Simulation summary

Formula, System, Theory, Remark, "ETS − EIS, with the adsorbed state as initial state (IS) [eV]", ETS − E(separated reactants) [eV]
"methylated amorphous SiO2 as a model for SiOCH, with 2.8 Si–CH3 nm⁻² and 1.4 OH nm⁻²", "reaction triazole → C2H2N3* + H* (by N-H scission, opening one of the surface's Si-O bonds; triazole = 1,2,4-triazole), slab cell with a surface area of 1.45 nm²", optB88-vdW//r2SCAN+rVV10, r2SCAN+rVV10 missed its lab check on barriers; one patch of a glass that a learned potential made; the slab may have a lower form, 2.19, 1.09